{"formula": "bare GaN(10-10)", "case": "surface N atom (bonded to H and 3 Ga; level with the adsorbate-free surface's top heavy atom) beside reacted H2O (split into OH (on Ga) and H (on N)), coverage 1.01 per nm²", "xc": "r2SCAN on r2SCAN+rVV10 geometries", "remark": "other products may be lower", "Bader atomic charge q(N) in the electronic ground state [e]": -1.50, "q_Bader(N) with the core hole (hole charge included) [e]": -1.31}
{"formula": "AlN", "case": "Al-site Sc paired with Al-site Y (Sc_Al–Y_Al), charge 0, atom: N with 2 Al at 1.84 Å, 1 Sc at 2.04 Å and 1 Y at 2.16 Å, 2.0 Å from the defect", "xc": "DFT-r2SCAN", "ground-state q_Bader(N) [e]": -2.12, "Bader charge difference Δq of N (defective minus pristine crystal) [e]": 0.28}